rev-vdW-DF2 on r2SCAN+rVV10 geometries run on amorphous SiOCN with 11 at.% H (Si₄₀O₄₀N₁₈C₁₀H₁₄ model), reaction Si-N + HBr → Si-Br + H-N of one molecule with one Si-N bond, for one typical Si–N bond of length 1.73 Å, Si bound to 3 O and 1 N, departing N bound to 3 Si, Si–N–Si angles of 115° and 122° to this bond (remark: not checked against measurements; the glass is a bond-switching model) finished: energy of the molecule beside the bond before it reacts (relative to the free gas and the empty glass) = -0.44 eV
PBEsol on HSE06 geometries run on cubic Y2O3 (space group Ia-3), Ni on Y's site, charge 0, spin 1/2, on the Y site with 6 O at a mean 2.28 Å, about Ci symmetry, nucleus: O with 3 Y at 2.20 to 2.25 Å and 1 Ni at 2.33 Å, 2.33 Å from the atom with the most spin, mean of 2 alike finished: isotropic ¹⁷O hyperfine coupling a = -35.8 MHz, axial ¹⁷O hyperfine coupling b (A∥ = a + 2b) = -16.8 MHz, quadrupole coupling eQVzz/h of ¹⁷O = -3.05 MHz, net spin on the atom (in its Voronoi cell) = 0.110 electrons
r2SCAN+rVV10 run on hydroxylated α-cristobalite SiO₂(101) (single silanols, 4.9 OH/nm²), reaction O-W(NtBu)2(NMe2)* + H → O-W(NtBu)2(NMeCH2)* + H2 (hydrogen abstraction by a radical; following O-H* + W(NtBu)2(NMe2)2 → O-W(NtBu)2(NMe2)* + HNMe2; the grafted W is bonded to one O of the surface), simulation box cross-sectional area: 1.63 nm2 (remark: charges from the smooth valence density) finished: Bader charge of the reacting C atom at the transition state = 0.36 e
PBEsol run on Co (space group Fm-3m), solute In on the (111) surface, unreconstructed, with the B step (close-packed, with a triangular microfacet), on the vicinal (332) surface with terraces 11.3 Å wide, one In per 7.3 Å of step, with In as an adatom on the terrace, in an fcc hollow finished: magnetic moment of In = 0.1 μB